We ran r2SCAN+rVV10 with HSE06 band edges on a Pt(100) contact to In2S3(001) (remark: this method failed a lab check: a barrier's change between two metals on one substrate) and found that its Schottky barrier height for electrons is -0.05 eV and its Schottky barrier height for holes is 1.98 eV.
When a Ni3P(110) contact to AlSb(110) is calculated with r2SCAN+rVV10 with HSE06 band edges (remark: this method failed a lab check: a barrier's change between two metals on one substrate), the Schottky barrier height for electrons is 0.94 eV and the Schottky barrier height for holes is 0.61 eV.
We ran r2SCAN+rVV10 with HSE06 band edges on a Zr3Te(110) contact to AlAs(110) (remark: this method failed a lab check: a barrier's change between two metals on one substrate) and found that its Schottky barrier height for electrons is 0.41 eV and its Schottky barrier height for holes is 1.57 eV.
When a Zr(10-10) contact to SrAu2O4(100) is calculated with r2SCAN+rVV10 with HSE06 band edges (remark: this method failed a lab check: a barrier's change between two metals on one substrate), the Schottky barrier height for electrons is 0.38 eV and the Schottky barrier height for holes is 2.74 eV.
We ran r2SCAN+rVV10 with HSE06 band edges on TiN(001) on Ta2O5(110) (B-type pentoxide structure) and found that its Schottky barrier height for electrons is 0.99 eV.
When a-Nb0.6Hf0.4O2.3 on GaN is calculated with r2SCAN with hybrid band edges (remark: a learned potential made the glass; this method failed a lab check: barrier for electrons), the electron barrier height is 0.88 eV.
When Cu(001)/orthorhombic perovskite-structured LaScO3(100) is calculated with r2SCAN+rVV10 with HSE06 band edges, the Schottky barrier height for electrons is 2.29 eV.
When P-3m1 SiTe2(10-10) on I-42d ZnSiAs2(110) is calculated with r2SCAN+rVV10 with HSE06 band edges (remark: this method failed a lab check: a barrier's change between two metals on one substrate), the Schottky barrier height for electrons is 1.26 eV and the Schottky barrier height for holes is 0.43 eV.
We ran r2SCAN+rVV10 with HSE06 band edges on Pm-3m MgAu(111) on P-62m CaAgP(10-10) (remark: this method failed a lab check: a barrier's change between two metals on one substrate) and found that its Schottky barrier height for electrons is 0.17 eV and its Schottky barrier height for holes is -0.03 eV.
We ran r2SCAN+rVV10 with HSE06 band edges on Pm-3m TmTl(100) on Fd-3m MgAl2O4(100) (remark: this method failed a lab check: a barrier's change between two metals on one substrate; 4f levels left out) and found that its Schottky barrier height for electrons is 2.41 eV and its Schottky barrier height for holes is 4.86 eV.
We ran r2SCAN with HSE06 band edges on TiS on top of InGaP2(001) (remark: this method failed its lab check) and found that its Schottky barrier height for electrons is 0.83 eV and its Schottky barrier height for holes is 0.90 eV.
We ran r2SCAN+rVV10 with HSE06 band edges on a CuTe(001) contact to RbHgF3(100) (remark: this method failed a lab check: a barrier's change between two metals on one substrate) and found that its Schottky barrier height for electrons is 1.34 eV and its Schottky barrier height for holes is 0.88 eV.